{"formula": "BaPtGa", "sg": "P6_3/mmc", "xc": "PBEsol", "G_VRH [GPa]": 11.67, "VRH Young's modulus [GPa]": 32.97, "elastic modulus C11 [GPa]": 102.3, "elastic modulus C12 [GPa]": 87.30, "elastic modulus C13 [GPa]": 40.87, "elastic modulus C33 [GPa]": 65.84}